First-principles data

crystal & symmetry & theory & result \\
\hline
perovskite calcium stannate & - & the study of doping limits (r²SCAN, against HSE06's band edges) & n-type doping limit below the conduction band minimum -0.32 eV; p-type doping limit relative to the valence band maximum 1.48 eV; doping limit (lesser of n-type and p-type) -0.32 eV \\
CaSn2O3 & Pnma & the study of doping limits (r²SCAN+rVV10, against HSE06's band edges) & n-type doping limit below the conduction band minimum -0.01 eV; p-type doping limit relative to the valence band maximum 0.51 eV \\